Relaxed structures from a DFT study of AlHI2 adsorbed on Al-terminated Ni2Al3(10-11)

They can include metastable forms and reference structures, such as a clean host or a free molecule. Learned potentials proposed many of the starting structures, and made any amorphous part.

A slab (Al61HI2Ni30), relaxed in rev-vdW-DF2 with the first 50 atoms held:
94
Lattice="11.7163 0 0 -5.5533 10.3166 0 0 0 25" pbc="T T F"
Al 5.361 1.13 6
Al 1.908 3.193 6
Al -1.546 5.256 6
Al 6.716 7.32 6
Al 3.262 9.383 6
Al 2.685 0.572 6.107
Al 8.154 1.882 6.054
Al -0.769 2.635 6.107
Al 4.7 3.946 6.054
Al 7.493 4.698 6.107
Al 1.246 6.009 6.054
Al 4.039 6.762 6.107
Al -2.208 8.072 6.054
Al 0.585 8.825 6.107
Al 6.055 10.136 6.054
Ni 9.837 0.777 7.418
Ni 6.383 2.841 7.418
Ni 2.929 4.904 7.418
Ni -0.524 6.967 7.418
Ni -3.978 9.031 7.418
Ni 7.162 0.221 7.528
Ni 3.708 2.284 7.528
Ni 0.254 4.348 7.528
Ni -3.2 6.411 7.528
Ni 5.063 8.474 7.528
Al 2.598 0.427 8.839
Al -0.856 2.49 8.839
Al 7.407 4.553 8.839
Al 3.953 6.617 8.839
Al 0.499 8.68 8.839
Al 5.391 1.179 8.892
Al 8.184 1.932 8.946
Al 1.937 3.243 8.892
Al 4.73 3.995 8.946
Al -1.517 5.306 8.892
Al 1.276 6.059 8.946
Al 6.746 7.369 8.892
Al -2.178 8.122 8.946
Al 3.292 9.433 8.892
Al 6.085 10.185 8.946
Ni 7.074 0.074 10.257
Ni 3.62 2.138 10.257
Ni 0.166 4.201 10.257
Ni -3.287 6.264 10.257
Ni 4.975 8.328 10.257
Ni 0.945 1.582 10.366
Ni 9.207 3.645 10.366
Ni 5.753 5.708 10.366
Ni 2.299 7.771 10.366
Ni -1.155 9.835 10.366
Al 4.66 3.865 11.642
Al 1.206 5.928 11.635
Al 6.001 10.056 11.65
Al 2.596 0.436 11.701
Al 8.094 1.781 11.66
Al -0.84 2.493 11.693
Al 7.409 4.589 11.719
Al -1.47 5.351 11.705
Al 3.962 6.626 11.711
Al -2.272 7.979 11.672
Al 0.52 8.7 11.706
Al 5.404 1.231 11.767
Al 1.964 3.282 11.779
Al 6.759 7.418 11.778
Al 3.319 9.462 11.807
Ni 9.106 3.497 13.107
Ni 0.836 1.384 13.227
Ni 6.44 2.901 13.23
Ni 5.643 5.527 13.244
Ni -0.503 7.036 13.172
Ni 2.184 7.591 13.242
Ni -1.234 9.669 13.17
Ni 9.882 0.866 13.289
Ni 2.99 4.998 13.289
Ni -3.911 9.112 13.31
Al 2.784 0.672 14.428
Al -0.729 2.761 14.418
Al 4.542 3.611 14.393
Al -1.648 5.306 14.362
Al 1.025 5.705 14.382
Al 4.13 6.937 14.443
Al 5.827 9.771 14.401
Al 5.49 1.056 14.524
Al 8.124 1.834 14.532
Al 1.904 3.176 14.489
Al 6.831 7.239 14.473
Al 0.512 8.708 14.528
Al 7.485 4.639 14.557
Al -2.259 7.929 14.578
Al 3.09 9.478 14.575
H 5.7 0.92 16.291
Al 7.15 0.055 16.79
I 8.102 2.975 17.078
I -0.717 8.222 17.052

A slab (Al61HI2Ni30), relaxed in rev-vdW-DF2 with the first 50 atoms held:
94
Lattice="11.7163 0 0 -5.5533 10.3166 0 0 0 25" pbc="T T F"
Al 5.361 1.13 6
Al 1.908 3.193 6
Al -1.546 5.256 6
Al 6.716 7.32 6
Al 3.262 9.383 6
Al 2.685 0.572 6.107
Al 8.154 1.882 6.054
Al -0.769 2.635 6.107
Al 4.7 3.946 6.054
Al 7.493 4.698 6.107
Al 1.246 6.009 6.054
Al 4.039 6.762 6.107
Al -2.208 8.072 6.054
Al 0.585 8.825 6.107
Al 6.055 10.136 6.054
Ni 9.837 0.777 7.418
Ni 6.383 2.841 7.418
Ni 2.929 4.904 7.418
Ni -0.524 6.967 7.418
Ni -3.978 9.031 7.418
Ni 7.162 0.221 7.528
Ni 3.708 2.284 7.528
Ni 0.254 4.348 7.528
Ni -3.2 6.411 7.528
Ni 5.063 8.474 7.528
Al 2.598 0.427 8.839
Al -0.856 2.49 8.839
Al 7.407 4.553 8.839
Al 3.953 6.617 8.839
Al 0.499 8.68 8.839
Al 5.391 1.179 8.892
Al 8.184 1.932 8.946
Al 1.937 3.243 8.892
Al 4.73 3.995 8.946
Al -1.517 5.306 8.892
Al 1.276 6.059 8.946
Al 6.746 7.369 8.892
Al -2.178 8.122 8.946
Al 3.292 9.433 8.892
Al 6.085 10.185 8.946
Ni 7.074 0.074 10.257
Ni 3.62 2.138 10.257
Ni 0.166 4.201 10.257
Ni -3.287 6.264 10.257
Ni 4.975 8.328 10.257
Ni 0.945 1.582 10.366
Ni 9.207 3.645 10.366
Ni 5.753 5.708 10.366
Ni 2.299 7.771 10.366
Ni -1.155 9.835 10.366
Al 8.105 1.8 11.642
Al 4.64 3.875 11.642
Al 6.021 10.049 11.642
Al 2.613 0.445 11.711
Al -0.836 2.518 11.714
Al 7.422 4.584 11.714
Al 1.179 5.922 11.682
Al 3.961 6.638 11.711
Al -2.253 7.972 11.682
Al 5.409 1.237 11.752
Al 1.968 3.284 11.761
Al -1.49 5.351 11.752
Al 6.767 7.416 11.761
Al 0.525 8.725 11.758
Al 3.334 9.476 11.752
Ni 0.836 1.397 13.197
Ni 9.091 3.451 13.197
Ni 5.643 5.525 13.197
Ni 2.195 7.598 13.187
Ni -1.258 9.661 13.187
Ni 9.91 0.867 13.254
Ni 6.428 2.947 13.254
Ni 2.951 5.005 13.28
Ni -0.475 7.049 13.286
Ni -3.899 9.097 13.28
Al 5.358 1.12 14.437
Al 7.978 1.588 14.407
Al 1.851 3.212 14.449
Al 4.512 3.672 14.409
Al -1.548 5.254 14.419
Al 6.759 7.279 14.449
Al 3.255 9.376 14.437
Al 5.903 9.84 14.409
Al 2.731 0.653 14.46
Al -0.74 2.706 14.475
Al 7.541 4.758 14.475
Al 4.089 6.841 14.46
Al 1.142 5.862 14.616
Al -2.287 7.91 14.616
Al 0.598 8.846 14.587
Al 0.481 8.65 17.121
I 1.45 6.096 17.372
I -2.228 8.292 17.372
H 0.939 9.417 18.441

A slab (Al61HI2Ni30), relaxed in rev-vdW-DF2 with the first 50 atoms held:
94
Lattice="11.7163 0 0 -5.5533 10.3166 0 0 0 25" pbc="T T F"
Al 5.361 1.13 6
Al 1.908 3.193 6
Al -1.546 5.256 6
Al 6.716 7.32 6
Al 3.262 9.383 6
Al 2.685 0.572 6.107
Al 8.154 1.882 6.054
Al -0.769 2.635 6.107
Al 4.7 3.946 6.054
Al 7.493 4.698 6.107
Al 1.246 6.009 6.054
Al 4.039 6.762 6.107
Al -2.208 8.072 6.054
Al 0.585 8.825 6.107
Al 6.055 10.136 6.054
Ni 9.837 0.777 7.418
Ni 6.383 2.841 7.418
Ni 2.929 4.904 7.418
Ni -0.524 6.967 7.418
Ni -3.978 9.031 7.418
Ni 7.162 0.221 7.528
Ni 3.708 2.284 7.528
Ni 0.254 4.348 7.528
Ni -3.2 6.411 7.528
Ni 5.063 8.474 7.528
Al 2.598 0.427 8.839
Al -0.856 2.49 8.839
Al 7.407 4.553 8.839
Al 3.953 6.617 8.839
Al 0.499 8.68 8.839
Al 5.391 1.179 8.892
Al 8.184 1.932 8.946
Al 1.937 3.243 8.892
Al 4.73 3.995 8.946
Al -1.517 5.306 8.892
Al 1.276 6.059 8.946
Al 6.746 7.369 8.892
Al -2.178 8.122 8.946
Al 3.292 9.433 8.892
Al 6.085 10.185 8.946
Ni 7.074 0.074 10.257
Ni 3.62 2.138 10.257
Ni 0.166 4.201 10.257
Ni -3.287 6.264 10.257
Ni 4.975 8.328 10.257
Ni 0.945 1.582 10.366
Ni 9.207 3.645 10.366
Ni 5.753 5.708 10.366
Ni 2.299 7.771 10.366
Ni -1.155 9.835 10.366
Al 8.101 1.791 11.648
Al 4.655 3.87 11.634
Al 1.191 5.919 11.648
Al 2.59 0.413 11.729
Al -0.815 2.53 11.733
Al 7.41 4.572 11.7
Al -1.49 5.347 11.736
Al 3.967 6.629 11.7
Al -2.256 7.991 11.66
Al 0.515 8.734 11.733
Al 3.315 9.475 11.736
Al 6.006 10.054 11.66
Al 5.418 1.23 11.752
Al 1.969 3.291 11.752
Al 6.77 7.411 11.814
Ni 9.122 3.475 13.141
Ni 2.19 7.616 13.141
Ni 9.856 0.854 13.209
Ni 0.833 1.381 13.222
Ni 5.621 5.486 13.226
Ni -0.465 7.021 13.21
Ni -1.278 9.64 13.222
Ni 6.457 2.942 13.271
Ni 2.984 5.016 13.271
Ni -3.909 9.146 13.54
Al 2.91 0.948 14.408
Al 5.56 1.015 14.426
Al 1.712 3.314 14.426
Al 4.431 3.495 14.352
Al 7.626 4.821 14.426
Al -1.399 5.123 14.411
Al 4.084 6.935 14.427
Al 3.076 9.449 14.411
Al 8.088 1.75 14.475
Al -0.805 2.558 14.538
Al 1.162 5.888 14.475
Al 6.668 7.241 14.511
Al -2.324 7.614 14.462
Al 0.535 8.758 14.537
Al 5.706 9.816 14.463
Al -3.73 9.448 15.989
H 2.695 0.589 16.11
I -2.058 7.998 17.406
I 5.919 10.233 17.408

A slab (Al61HI2Ni30), relaxed in rev-vdW-DF2 with the first 50 atoms held:
94
Lattice="11.7163 0 0 -5.5533 10.3166 0 0 0 25" pbc="T T F"
Al 5.361 1.13 6
Al 1.908 3.193 6
Al -1.546 5.256 6
Al 6.716 7.32 6
Al 3.262 9.383 6
Al 2.685 0.572 6.107
Al 8.154 1.882 6.054
Al -0.769 2.635 6.107
Al 4.7 3.946 6.054
Al 7.493 4.698 6.107
Al 1.246 6.009 6.054
Al 4.039 6.762 6.107
Al -2.208 8.072 6.054
Al 0.585 8.825 6.107
Al 6.055 10.136 6.054
Ni 9.837 0.777 7.418
Ni 6.383 2.841 7.418
Ni 2.929 4.904 7.418
Ni -0.524 6.967 7.418
Ni -3.978 9.031 7.418
Ni 7.162 0.221 7.528
Ni 3.708 2.284 7.528
Ni 0.254 4.348 7.528
Ni -3.2 6.411 7.528
Ni 5.063 8.474 7.528
Al 2.598 0.427 8.839
Al -0.856 2.49 8.839
Al 7.407 4.553 8.839
Al 3.953 6.617 8.839
Al 0.499 8.68 8.839
Al 5.391 1.179 8.892
Al 8.184 1.932 8.946
Al 1.937 3.243 8.892
Al 4.73 3.995 8.946
Al -1.517 5.306 8.892
Al 1.276 6.059 8.946
Al 6.746 7.369 8.892
Al -2.178 8.122 8.946
Al 3.292 9.433 8.892
Al 6.085 10.185 8.946
Ni 7.074 0.074 10.257
Ni 3.62 2.138 10.257
Ni 0.166 4.201 10.257
Ni -3.287 6.264 10.257
Ni 4.975 8.328 10.257
Ni 0.945 1.582 10.366
Ni 9.207 3.645 10.366
Ni 5.753 5.708 10.366
Ni 2.299 7.771 10.366
Ni -1.155 9.835 10.366
Al 8.104 1.8 11.64
Al 4.641 3.875 11.646
Al 6.021 10.05 11.644
Al 2.611 0.449 11.716
Al -0.837 2.518 11.714
Al 7.425 4.587 11.718
Al -1.484 5.356 11.733
Al 1.184 5.921 11.683
Al 3.963 6.64 11.718
Al -2.257 7.97 11.687
Al 0.52 8.711 11.738
Al 5.409 1.234 11.752
Al 1.966 3.285 11.768
Al 6.767 7.416 11.769
Al 3.333 9.474 11.755
Ni 0.833 1.401 13.199
Ni 9.085 3.447 13.195
Ni 5.649 5.526 13.199
Ni 2.205 7.595 13.198
Ni -1.261 9.672 13.163
Ni 9.911 0.865 13.26
Ni 6.424 2.944 13.258
Ni 2.945 5.013 13.302
Ni -0.473 7.052 13.25
Ni -3.886 9.091 13.303
Al 5.333 1.134 14.439
Al 7.965 1.565 14.397
Al 4.511 3.681 14.415
Al -1.565 5.267 14.385
Al 3.283 9.366 14.446
Al 5.916 9.839 14.412
Al 2.724 0.657 14.466
Al -0.744 2.716 14.472
Al 1.842 3.219 14.46
Al 7.532 4.735 14.488
Al 4.109 6.84 14.467
Al 6.793 7.267 14.463
Al 0.642 8.901 14.521
Al 1.115 5.875 14.619
Al -2.231 7.931 14.644
H -1.933 8.043 16.363
Al -0.278 8.5 16.831
I 0.925 6.112 17.413
I -0.679 9.895 18.896

A slab (Al61HI2Ni30), relaxed in rev-vdW-DF2 with the first 50 atoms held:
94
Lattice="11.7163 0 0 -5.5533 10.3166 0 0 0 25" pbc="T T F"
Al 5.361 1.13 6
Al 1.908 3.193 6
Al -1.546 5.256 6
Al 6.716 7.32 6
Al 3.262 9.383 6
Al 2.685 0.572 6.107
Al 8.154 1.882 6.054
Al -0.769 2.635 6.107
Al 4.7 3.946 6.054
Al 7.493 4.698 6.107
Al 1.246 6.009 6.054
Al 4.039 6.762 6.107
Al -2.208 8.072 6.054
Al 0.585 8.825 6.107
Al 6.055 10.136 6.054
Ni 9.837 0.777 7.418
Ni 6.383 2.841 7.418
Ni 2.929 4.904 7.418
Ni -0.524 6.967 7.418
Ni -3.978 9.031 7.418
Ni 7.162 0.221 7.528
Ni 3.708 2.284 7.528
Ni 0.254 4.348 7.528
Ni -3.2 6.411 7.528
Ni 5.063 8.474 7.528
Al 2.598 0.427 8.839
Al -0.856 2.49 8.839
Al 7.407 4.553 8.839
Al 3.953 6.617 8.839
Al 0.499 8.68 8.839
Al 5.391 1.179 8.892
Al 8.184 1.932 8.946
Al 1.937 3.243 8.892
Al 4.73 3.995 8.946
Al -1.517 5.306 8.892
Al 1.276 6.059 8.946
Al 6.746 7.369 8.892
Al -2.178 8.122 8.946
Al 3.292 9.433 8.892
Al 6.085 10.185 8.946
Ni 7.074 0.074 10.257
Ni 3.62 2.138 10.257
Ni 0.166 4.201 10.257
Ni -3.287 6.264 10.257
Ni 4.975 8.328 10.257
Ni 0.945 1.582 10.366
Ni 9.207 3.645 10.366
Ni 5.753 5.708 10.366
Ni 2.299 7.771 10.366
Ni -1.155 9.835 10.366
Al 8.1 1.806 11.633
Al 1.201 5.923 11.638
Al -2.265 7.99 11.643
Al 6.012 10.05 11.644
Al 2.613 0.454 11.729
Al 5.425 1.214 11.749
Al -0.844 2.504 11.699
Al 4.64 3.844 11.674
Al 7.415 4.562 11.696
Al 3.958 6.637 11.713
Al 0.511 8.696 11.704
Al 1.953 3.286 11.765
Al -1.492 5.346 11.771
Al 6.765 7.405 11.801
Al 3.311 9.49 11.753
Ni 9.889 0.889 13.247
Ni 0.837 1.389 13.216
Ni 6.411 2.922 13.24
Ni 9.1 3.453 13.202
Ni 5.642 5.542 13.169
Ni 2.177 7.582 13.2
Ni -1.257 9.656 13.183
Ni 3.006 4.96 13.275
Ni -0.469 7.048 13.262
Ni -3.934 9.1 13.274
Al 5.279 1.161 14.435
Al 7.953 1.586 14.389
Al -0.684 2.751 14.438
Al 1.072 5.676 14.391
Al -2.333 7.839 14.433
Al 3.264 9.375 14.437
Al 5.86 9.831 14.415
Al 2.689 0.556 14.514
Al 2.005 3.123 14.454
Al 7.507 4.718 14.452
Al -1.598 5.263 14.469
Al 4.031 6.801 14.498
Al 0.637 8.925 14.453
Al 4.651 3.805 14.605
Al 6.769 7.276 14.564
H 3.939 6.694 16.214
Al 5.587 6.902 16.793
I 5.505 4.17 17.282
I 5.296 8.279 18.89
